{"compound": "Fe Σ5(310) grain boundary co-doped with B and Ti", "method": "Our DFT code (PBE)", "energy change on solute segregation [eV per solute]": -1.57, "embrittlement energy [eV per solute]": -0.704, "grain boundary expansion [Å]": 0.946}
{"compound": "Rh Σ5(310) with Y", "method": "Our DFT code (PBE)", "energy change on solute segregation [eV per solute]": -2.20, "embrittlement energy [eV per solute]": -0.143, "segregation energy E_seg of the most weakly bound solute atom [eV]": -2.20, "grain boundary expansion [Å]": 1.20}
{"compound": "Fe Σ3(111) grain boundary co-doped with Ta and Zr", "method": "Our DFT code (PBE)", "energy change on solute segregation [eV per solute]": -1.15, "grain boundary expansion [Å]": 1.57}
{"compound": "niobium-decorated Σ5(310) boundary of copper", "method": "PBE", "energy change on solute segregation [eV per solute]": -1.40, "embrittlement energy [eV per solute]": -0.862, "segregation energy E_seg of the most weakly bound solute atom [eV]": -1.40, "grain boundary expansion [Å]": 0.984}
{"compound": "V Σ3(111) with N", "method": "PBE", "energy change on solute segregation [eV per solute]": -0.428, "embrittlement energy [eV per solute]": -0.696, "segregation energy E_seg of the most weakly bound solute atom [eV]": -0.428, "grain boundary expansion [Å]": 0.158}
{"compound": "Ni Σ5(100) twist with B", "method": "PBE", "energy change on solute segregation [eV per solute]": -1.73, "embrittlement energy [eV per solute]": -0.905, "segregation energy E_seg of the most weakly bound solute atom [eV]": -1.73}
{"compound": "Co Σ5(310) with Hf", "method": "Our DFT code (PBE)", "energy change on solute segregation [eV per solute]": -1.51, "segregation energy E_seg of the most weakly bound solute atom [eV]": -1.51, "grain boundary expansion [Å]": 1.03}
{"compound": "Σ7(21-30) grain boundary in ruthenium with segregated boron", "method": "VASP (PBEsol)", "energy change on solute segregation [eV per solute]": -2.52, "embrittlement energy [eV per solute]": -0.347, "segregation energy E_seg of the most weakly bound solute atom [eV]": -2.52, "grain boundary expansion [Å]": 0.358}